Calculations on a sheet of SnSSe with PBE+SOC yield an E_vac − E_CBM of 5.1 eV.
Calculations on a freestanding sheet of MoWS4 with DFT (PBEsol) yield an E_vac − E_CBM of 4.1 eV.
With r2SCAN meta-GGA, we obtain for a freestanding sheet of Sn3CdO4 (remark: doubtful) an E_vac − E_CBM of 2.6 eV.
Calculations on a freestanding sheet of CuBr with HSE06 hybrid DFT yield an E_vac − E_CBM of 3.1 eV.
With DFT (PBE), we obtain for a freestanding sheet of ZnCdF4 an E_vac − E_CBM of 4.9 eV.
Calculations on a sheet of TiCl3 with r2SCAN meta-GGA yield an E_vac − E_CBM of 5.1 eV.
With HSE06@PBE, we obtain for a freestanding sheet of GeTe (in-plane εxx = εyy = +1%) an E_vac − E_CBM of 3.3 eV.
With HSE06@PBE, we obtain for a freestanding sheet of MoSe2 (+2.4% in-plane uniaxial strain perpendicular to the shortest lattice vector) an E_vac − E_CBM of 3.6 eV.
With DFT (PBEsol), we obtain for a sheet of Pb2SSe (remark: doubtful) an E_vac − E_CBM of 3.2 eV.
With r2SCAN+D3(BJ), we obtain for a sheet of AlI3 (+2% biaxial strain in its plane) an E_vac − E_CBM of 3.7 eV.
With DFT (PBE), we obtain for a freestanding sheet of GaIn3Se3S (in-plane εxx = εyy = +0.75%) an E_vac − E_CBM of 4.4 eV.
With DFT (PBEsol), we obtain for a sheet of BN an E_vac − E_CBM of 1.3 eV.
Calculations on a freestanding sheet of SnSb2Te4 with DFT (PBE) yield an E_vac − E_CBM of 4.3 eV.
Calculations on a freestanding sheet of LaOBiS2 (in-plane εxx = εyy = +3%) with RPBE yield an E_vac − E_CBM of 4.4 eV.
Calculations on a freestanding sheet of GeS2 (in-plane εxx = εyy = +0.8%) with DFT (PBE) yield an E_vac − E_CBM of 4.4 eV.
Calculations on a freestanding sheet of MoS2 with HSE06 hybrid DFT yield an E_vac − E_CBM of 3.9 eV.